Simulation summary

Crystal, Space group, Case, Theory, Result
Co1 Ir2 Sc1, P4/mmm, -, DFT (PBEsol), volume 14.0 Å³/atom
Ge1 Pd1, Cmcm, using the PdSb cell parameters, DFT (PBEsol), calculated VBM–CBM gap 0.00 eV
Cu2 In1 O4 Sc1, R3̄m, -, HSE06 hybrid DFT, volume 13.2 Å³/atom
Co7 Fe2 Pt3, Cm, -, DFT (PBEsol), lattice constant a 13.20 Å; length of lattice vector b 2.616 Å; lattice parameter c 8.286 Å; crystal density 12.88 g/cm3; average nearest-neighbor distance ⟨d_NN⟩ 2.447 Å; conventional unit cell angle β 90.01 deg
Ag1 Fe1 S2, P6₃/mmc, -, DFT (PBEsol), 589 nm reflectivity 40.31 %; optical constant n at 589 nm 3.347; 589 nm extinction coefficient 1.880; optical constant n at 193 nm 1.403; 193 nm extinction coefficient 1.291
Pd1 Pt1 Ta6, Pm3̄, uniaxial strain ∥ [111]: -0.8%, EAM (force field), strain energy 0.324 meV per atom; axial stress under uniaxial loading (tensile positive) -0.702 GPa
Al4 Mg1 Y1, F4̄3m, -, MS2, electronic density of states near the Fermi level (within about 0.2 eV) 0.652 states/eV per atom
Ca5 Ni2 S12 Sr3, R32, "ε_biax = -2.4% in the (112̄0) plane, all other strains zero", HSE06 hybrid DFT, calculated VBM–CBM gap 0.95 eV
NbMoCu2Al4, C2, -, r2SCAN+SOC, electronic density of states near the Fermi level (within about 0.4 eV) 0.577 states/eV per atom
Al2 Co5, R3̄m, -, r2SCAN meta-GGA, electronic density of states near the Fermi level (within about 0.2 eV) 0.719 states/eV per atom; spin polarisation near the Fermi level -55.70 %; maximum spin magnetic moment on a single atom 2.019 μ_B
Bi1 P2 Y3, P3̄m1, -, PET-OMat-S (machine-learned potential), bulk modulus 71 GPa
monoclinic CBr4, C2/c, at 8 GPa, rVV10, electron effective mass m* 1.44 m_e